Computed values

rVV10 predicts that VSnS₃Se in Pm (remark: without LO-TO splitting) has an ω_max(Γ) of 313 cm^-1.
DFT (PBEsol) predicts that Zn3C in R-3m (remark: without LO-TO splitting) has an ω_max(Γ) of 451 cm^-1.